Calculated properties

[DFT-r2SCAN] interstitially incorporated Ir in amorphous GeSe2, charge +2, Fermi level at mid-gap, mean over cells' lowest sites (remark: not checked against measurements; a learned potential made the glass; the guest binds to a flaw of the glass in some cells): solution energy relative to bulk Ir = 0.69 eV, solution energy (atomic Ir reference) = -6.41 eV
[rev-vdW-DF2 + harmonic transition-state theory] outward hopping of atomic H at the Mo(111) facet, 1.9 H atoms/nm², from its most stable site up to 2.15 Å deep to that on the surface, no tunneling (remark: this method missed its lab check; run without spin, though it may be magnetic): log10 k (k in s⁻¹) at 200 °C = 9.2, log10 k (k in s⁻¹) at 300 °C = 9.9, log10 k (k in s⁻¹) at 400 °C = 10.4
[DFT-PBEsol] body-centered cubic Nb, substitutional S (remark: this method makes the host too soft in shear; this method missed its lab check): hydrostatic strain-induced shift in formation energy at ΔV/V = -1.5% = -73 meV, hydrostatic strain-induced shift in formation energy at ΔV/V = +1.5% = 65 meV, ΔEf at -2% biaxial strain in the (110) plane, lowest-energy defect orientation = -169 meV, formation enthalpy change with uniaxial loading along [100] to -1% strain, for the preferred defect orientation = -27 meV
[r2SCAN+rVV10] bare (111)-oriented copper surface, Ir atom (bonded to 5 C, and to 4 Cu of the surface) of intact adsorbed (1,3-cyclohexadiene)(methylcyclopentadienyl)iridium, coverage 0.67 per nm² (remark: partly dissociated, with a bond stretched by over 18%): min. Ir-C bond distance = 2.15 Å, longest Ir–C bond length = 2.20 Å, shortest Ir–Cu bond length to the surface = 2.45 Å, max. Ir-Cu bond length (adsorbate-substrate) = 2.92 Å, height above the topmost non-hydrogen atom of the adsorbate-free surface = 2.0 Å
[TASK on r2SCAN geometries] P63mc 4H-SiC with 2.78% Cd occupancy of the Si sublattice (1.3×10²¹ cm⁻³), periodic array of neutral dopants, site beside 4 C (hexagonal), at the undoped r2SCAN lattice, site symmetry 3m, no spin-orbit coupling (remark: not checked against measurements; another form is close in energy, and other methods may prefer it; the valence band edge is ill-defined): computed average energy of the next-to-lowest minority-spin dopant-induced band in the gap, from the valence band edge = 0.59 eV, computed second-lowest minority-spin in-gap impurity band bottom relative to the VBM = 0.47 eV, computed upper edge of the second-lowest minority-channel impurity band within the gap, above the valence-band edge = 1.05 eV, fractional occupancy of the second-lowest impurity band in the band gap, minority spin = 4 %, on-site Cd weight of the second-lowest spin-minority impurity band within the band gap = 19 %, proportion of the second-lowest in-gap impurity band localised on the neighbours of Cd (minority spin) = 39 %
[rev-vdW-DF2] bcc Mo(110) / one sheet of h-BN / bcc Mo(110) junction, listed from the bottom up, matched at 7:9:7 surface cells, strained by up to 1.3%, each crystal's close-packed rows turned from the last one's by 6° then 6°, taking the sheet's zigzag rows (remark: the same calculation in r2SCAN missed its lab check; an idealized interface; a layer is distorted or partly rebuilt): work of adhesion (between the lower Mo and the h-BN) = 1.21 J/m²
[r2SCAN+rVV10] BF3 on a suspended single layer of WS2, coverage 0.72 per nm², intact: shortest non-bonded adsorbate B to surface S distance = 2.93 Å, largest B-F bond length change, adsorbed minus free molecule = 0.004 Å
[DFT-HSE06] 3C-SiC (space group F-43m), C-on-Si antisite next to a substitutional B impurity at the Si site, 3C polytype, charge 0, spin 1/2, about Cs symmetry, nucleus: C with 4 Si at 1.88 to 1.89 Å, 2.94 Å from the atom with the most spin, mean of 2 alike: isotropic ¹³C hyperfine coupling constant = 14.6 MHz, ¹³C anisotropic hyperfine parameter b (A∥ = a + 2b) = 4.02 MHz, Voronoi spin population of the atom = 0.036 electrons, PAW-sphere s spin population of the atom = 0.003 electrons, site-projected net spin of p character (PAW sphere) = 0.021 electrons